{"compound": "FeCuN", "space_group": "P4/nmm", "system": "at 8 GPa", "method": "r²SCAN", "mean atomic volume [Å³/atom]": 9.9}
{"compound": "Ti₃Ge₅As", "space_group": "C2", "method": "HSE06", "mean atomic volume [Å³/atom]": 15.6}
{"compound": "Al₂Ga₂As₃Sb", "space_group": "Amm2", "method": "PBEsol", "mean atomic volume [Å³/atom]": 24.2}
{"compound": "NbFe₅", "space_group": "F-43m", "system": "under 6 GPa pressure", "method": "optB86b-vdW", "mean atomic volume [Å³/atom]": 11.8}